Calculated properties

r²SCAN run on MgHg2Se2S in No. 36 finished: crystal density = 6.28 g/cm³, E_compound − E_competing phases = 64 meV/atom, cohesive energy = 2.44 eV atom⁻¹
RPBE run on Mn11Ge8 in No. 62, (100) slab finished: DFT-RPBE adsorption energy E_ads of N = -0.72 eV
r²SCAN run on B1 CaO finished: net magnetic moment μ = 0.00 μB per atom
G₀W₀@r2SCAN run on BaSiO3 in No. 166, start: r²SCAN finished: G0W0-corrected r2SCAN minimum direct band gap = 6.65 eV, Eg,dir − Eg (G0W0 on r2SCAN) = 0.28 eV
r²SCAN run on Ca3Au4In7 in No. 12 finished: E_f = -0.58 eV atom⁻¹
r2SCAN+rVV10 run on Ta3O6N in No. 8 finished: crystal density = 7.92 g/cm³, E_compound − E_competing phases = 35 meV/atom, cohesive energy = 7.48 eV atom⁻¹
r²SCAN run on Ba3Cr2S6 in No. 167, (12-32) slab finished: surface formation energy = 0.61 J m-2
r²SCAN run on Mg4In2N in No. 141, (100) slab finished: work function Φ = 3.78 eV